Computed values

Formula  System  Functional  Remark  Result
low-density amorphous structure of InGaZnO4 at 5.53 grams per cubic centimetre  O atom (bonded to 3 Ga at 1.84 to 1.97 Å), undefected host, quenched structure no. 3  HSE06 on r²SCAN geometries  such values missed their lab check; a learned potential made the glass  nuclear quadrupole coupling constant C_Q of ¹⁷O 4.57 MHz
near-interfacial H_i defect in the SiO2-on-Si(001) structure (model #3)  0.5 Å from interface 1 in a-SiO2, bonded to 1 Si for q = +1 and to 1 Si for q = -1  HSE06 hybrid DFT  one site in one model; one charge is only metastable; this method missed its lab check  +1/-1 trap level above the silicon valence band edge 1.29 eV; distance of the (+1/-1) trap level below E_C of Si -0.17 eV; thermodynamic transition level ε(+1/-1) relative to the valence band maximum of amorphous SiO2 4.75 eV; E_C − E_t (+1/-1, a-SiO2) 2.72 eV